When the ligand transfer F* + AlCl(CH3)2 → CH3* + AlFCl(CH3), which hands CH3 to a top In atom (originally bonded to 6 F; already with 1 CH3 in place of as many F) on (01$\bar{1}$2)-oriented InF$_{3}$ surface (1.17 nm² surface cell) is calculated with r²SCAN+rVV10, the Bader charge of the reacting F atom at the transition state is -0.76 e, the Bader charge of the reacting Al atom at the transition state is 2.47 e and the Bader charge of the reacting C atom at the transition state is -0.79 e.

When the ligand transfer F* + SiHCl(CH3)2 → Cl* + SiHF(CH3)2, which hands Cl to a top Zr atom (originally bonded to 6 F) on ZrF$_{4}$ in amorphous form (1.39 nm² surface cell) is calculated with r²SCAN+rVV10 (remark: one site of one small amorphous model), the Bader charge of the reacting F atom at the transition state is -0.81 e, the Bader charge of the reacting Zr atom at the transition state is 2.85 e, the Bader charge of the reacting Si atom at the transition state is 2.91 e and the Bader charge of the reacting Cl atom at the transition state is -0.64 e.

When the ligand transfer F* + Al(CH3)3 → CH3* + AlF(CH3)2, which hands CH3 to a top Al atom (originally bonded to 2 O and 2 F; already with 2 CH3 in place of as many F) on fluorinated alpha-Al$_{2}$O$_{3}$(0001), 10.2 F/nm² (1.37 nm² surface cell) is calculated with r²SCAN+rVV10 (remark: the starting surface has a lower form), the Bader charge of the reacting F atom at the transition state is -0.91 e and the Bader charge of the reacting C atom at the transition state is -0.63 e.